Calculated properties

At the PET-OMat-S (machine-learned potential) level, Al4Co2Ru3Ta (space group No. 38) shows a Hill-averaged shear modulus GH of 110.9 GPa, an aggregate Young's modulus Y (VRH) of 279.8 GPa, a Poisson's ratio νH in the Hill approximation of 0.262, a polycrystalline longitudinal elastic wave velocity vl of 6.260 km/s, a transverse wave speed cT in a polycrystalline solid of 3.555 km/s and a ΘD (elastic) of 495.0 K. According to hybrid DFT (HSE06), Se substituting for O (site 2 of 2) in KSrNb2O6 (space group Cmmm) (1 in 18) has a substitution energy of 5.49 eV. According to hybrid DFT (HSE06), silicon-site germanium (site 1 of 2) in C2SiTa (space group No. 8) (1 in 12) has a substitution energy of 1.45 eV. According to hybrid DFT (HSE06), a neutral vacant nickel site in perovskite H3LiNi (40-atom cell) has a density of electronic states g(E) within roughly 0.4 eV on either side of the Fermi level of 0.114 states/eV per atom. According to DFT (r2SCAN), Pt2TiV5 (space group No. 115) has a density of electronic states g(E) within roughly 0.4 eV on either side of the Fermi level of 1.031 states/eV per atom, a Hill-averaged shear modulus GH of 110.1 GPa, an aggregate Young's modulus Y (VRH) of 284.0 GPa, a Ti3Pt–V3Pt mixing energy (Pm-3n endmembers as reference) of -10.19 meV/atom, a Poisson's ratio νH in the Hill approximation of 0.289 and a polycrystalline longitudinal elastic wave velocity vl of 6.015 km/s. According to SevenNet-l3i5 (machine-learned potential), Sr3Ni (space group P6322) has a Hill-averaged shear modulus GH of 6.81 GPa, an aggregate Young's modulus Y (VRH) of 18.07 GPa, a C11 of 24.70 GPa, a C12 of 12.77 GPa, a C13 of 13.10 GPa and a C33 of 29.30 GPa. According to DFT-LDA, Ca2PtAs2 (space group C2/m) has a calculated band-gap energy of 0.00 eV. At the hybrid DFT (HSE06) level, CCr2Si2Y2 (space group No. 12) shows a density of electronic states g(E) within roughly 0.4 eV on either side of the Fermi level of 0.293 states/eV per atom. At the rev-vdW-DF2 level, a neutral Pt vacancy (4-fold site) in LaPt4Zn2Al (space group R-3m) (32-atom cell) shows a density of electronic states g(E) within roughly 0.4 eV on either side of the Fermi level of 0.414 states/eV per atom. At the hybrid DFT (HSE06) level, a neutral vacant nickel site (4-fold site) in As4HfNi3PdTiZr (space group No. 1) (33-atom cell) shows a calculated energy gap between occupied and unoccupied states of 0.000 eV. At the SevenNet-l3i5 (machine-learned potential) level, a neutral vacant iodine site (site 1 of 2) in BiI6Na2Tl (space group No. 146) (30-atom cell, from the pure elements) shows an E_form of 1.34 eV. According to DFT (r2SCAN), CaYZn4 (space group No. 71) has a volume of 20.6 Å^3/atom. According to r²SCAN+D3(BJ)-ATM, Mg substituting for Al (site 3 of 3) in InAl3PAs3 (space group Pmm2) (1 in 12) has a substitution energy of 0.91 eV. At the hybrid DFT (HSE06) level, hafnium-site cobalt in Th3P4-type Hf3N4 (1 in 12) (remark: doubtful: a missing or small moment may come from starting with too little spin, or none) shows a calculated maximum gap around the Fermi energy of 1.308 eV, a calculated energy gap between occupied and unoccupied states of 0.000 eV, a net μ_spin per cell of 0.000 μB and a largest on-site spin moment of 0.002 μB. As measured, undoped Hf3N4 (cubic (c-Hf3N4), I-43d) has a band gap of 1.8 eV. At the DFT-LDA level, scandium-site lithium in CSc2 (space group No. 164) (1 in 18) shows a density of electronic states g(E) within roughly 0.4 eV on either side of the Fermi level of 0.797 states/eV per atom. At the DFT-LDA level, silicon-site iridium in β-cristobalite O2Si (space group No. 122) (25% Ir) shows a calculated energy gap between occupied and unoccupied states of 0.084 eV.